HSE06 predicts that BaNb2O6 (P4/mmm) (remark: doubtful: it includes the strain energy of another functional's geometry) has a formation energy per atom of -2.89 eV per atom. PBEsol gives Ba2CeRuO6 (barium cerium ruthenium oxide) (Fm-3m) a net magnetization of 0.20 μB per atom. r2SCAN gives the Li-Pt-Sn compound Li2PtSn (F-43m) (remark: without LO-TO splitting) a top zone-centre optical mode of 383 cm⁻¹. PBEsol gives CuZnPt2Ba4Sb4 (Imm2) (uniaxial strain ε = -1% along [001]) (remark: without LO-TO splitting) a top zone-centre optical mode of 190 cm⁻¹. LDA gives the Ta-Cr compound Ta5Cr (P4/mmm) an electronic DOS in a window of about ±0.2 eV centered on the Fermi energy of 1.179 states/eV per atom. LDA gives orthorhombic yttrium indium oxide (under biaxial strain of -0.8% in the (010) plane) a calculated minimum direct band gap of 2.690 eV. rigid-ion Morse (force field) gives SnGeO4 (I-4m2) a volume per atom of 11.7 Å³/atom. HSE06 predicts that the Ti-Ir-Al compound TiIr2Al (Fm-3m) (at the lattice parameters of TiCo2Al) has a calculated band gap E_g of 0.00 eV. AM05 gives InGaAlSb3 (Cmc21) (remark: doubtful: it includes the strain energy of another functional's geometry) a formation energy per atom of -0.09 eV per atom. r2SCAN gives Ir4Tl4AlB (C2/m) an electronic DOS in a window of about ±0.2 eV centered on the Fermi energy of 0.352 states/eV per atom. PBEsol gives the Co-Pd-Ni compound CoPdNi4 (P3m1) a volume per atom of 11.2 Å³/atom. PET-OMAD-S (machine-learned potential) predicts that the La-Sc-Zn compound LaScZn2 (Fm-3m) has a formation energy per atom of -0.29 eV per atom.